{"compound": "Ga4As3N", "space_group": "P-43m", "system": "conduction-band electrons", "method": "HSE06+SOC", "maximum PF/τ at 300 K [×10¹⁰ W/(m K² s)]": 1.5, "maximum PF/τ at 600 K [×10¹⁰ W/(m K² s)]": 5.3, "maximum PF/τ at 900 K [×10¹⁰ W/(m K² s)]": 11}
{"compound": "ZnCN2 (zinc carbodiimide)", "space_group": "R-3m", "system": "valence-band holes", "method": "r²SCAN+SOC", "S at carrier concentration 1e+18 cm⁻³ and T = 600 K [μV K⁻¹]": 792, "S at carrier concentration 1e+19 cm⁻³ and T = 600 K [μV K⁻¹]": 593, "S at carrier concentration 1e+20 cm⁻³ and T = 600 K [μV K⁻¹]": 395, "S at carrier concentration 1e+21 cm⁻³ and T = 600 K [μV K⁻¹]": 197}
{"compound": "MgSiP2", "space_group": "Pna21", "system": "electrons", "method": "r²SCAN+SOC", "S at carrier concentration 1e+18 cm⁻³ and T = 600 K [μV K⁻¹]": -692, "S at carrier concentration 1e+19 cm⁻³ and T = 600 K [μV K⁻¹]": -494, "S at carrier concentration 1e+20 cm⁻³ and T = 600 K [μV K⁻¹]": -300, "S at carrier concentration 1e+21 cm⁻³ and T = 600 K [μV K⁻¹]": -121}
{"compound": "monoclinic Fe3Se4", "space_group": "C2/m", "method": "r²SCAN+rVV10", "mean vibrational frequency [cm^-1]": 140, "equivalent Debye temperature for the first phonon frequency moment [K]": 269, "largest frequency gap in the phonon band structure [cm^-1]": 0, "ZPE [meV atom⁻¹]": 26.1, "isochoric specific heat capacity (298 K) [J/(g K)]": 0.346}
{"compound": "CuAlSnSe4", "space_group": "I-4", "system": "at 300 kelvin", "method": "r²SCAN+rVV10", "median phonon MFP for thermal transport [nm]": 98, "median vg of heat-carrying phonons [km s⁻¹]": 2.0, "κ-weighted median phonon relaxation time [ps]": 44}
{"compound": "ThRuSi3", "space_group": "I4mm", "method": "DFT-r2SCAN", "plasma frequency [eV]": 3.7, "Fermi-surface rms of the electron group velocity [×10⁶ m/s]": 0.54, "DOS at EF summed over both spin channels [per eV per atom]": 0.32, "EPC constant λ": 0.37, "electron-phonon coupling parameter for transport": 0.35, "λtr-weighted median phonon energy [meV]": 19}
{"compound": "Tm2O3 (thulia)", "space_group": "Ia-3", "system": "at 600 kelvin", "method": "DFT-r2SCAN", "50% thermal conductivity accumulation frequency at 100 nm grain size [cm^-1]": 62, "90% thermal conductivity accumulation frequency at 100 nm grain size [cm^-1]": 142}
{"compound": "K2Si4O9", "space_group": "P63/m", "system": "electrons", "method": "HSE06+SOC", "S at carrier concentration 1e+18 cm⁻³ and T = 600 K [μV K⁻¹]": -483, "S at carrier concentration 1e+19 cm⁻³ and T = 600 K [μV K⁻¹]": -287, "S at carrier concentration 1e+20 cm⁻³ and T = 600 K [μV K⁻¹]": -116}
{"compound": "M'-lutetium orthotantalate", "space_group": "P2/c", "system": "at 300 kelvin", "method": "DFT-r2SCAN", "a-axis lattice thermal conductivity [W/m-K]": 5.5, "κL along b [W/m-K]": 3.0, "lattice thermal conductivity κl in the c direction [W/m-K]": 5.8}
{"compound": "Ba5Y8Mn4O21", "space_group": "I4/m", "system": "Mn 2p3/2 XPS peak", "method": "DFT-HSE06", "core-electron binding energy (CEBE) measured from the VB top [eV]": 637.93}
{"compound": "Lu5Y11O24", "space_group": "P1", "method": "DFT-r2SCAN", "remark": "signs depend on the cell's orientation", "piezoelectric strain tensor component d21 [pC/N]": 0.0, "piezoelectric strain tensor component d22 [pC/N]": 0.1, "piezoelectric strain tensor component d23 [pC/N]": 0.0, "piezoelectric strain tensor component d24 [pC/N]": -0.1, "piezoelectric strain tensor component d25 [pC/N]": -0.1, "piezoelectric strain tensor component d26 [pC/N]": 0.0}
{"compound": "YScO3", "space_group": "Ibca", "method": "DFT-r2SCAN", "ω_max [cm^-1]": 679, "maximum ωLO(Γ) [cm^-1]": 679, "mean vibrational frequency [cm^-1]": 344, "equivalent Debye temperature for the first phonon frequency moment [K]": 660, "largest frequency gap in the phonon band structure [cm^-1]": 0, "ZPE [meV atom⁻¹]": 63.9}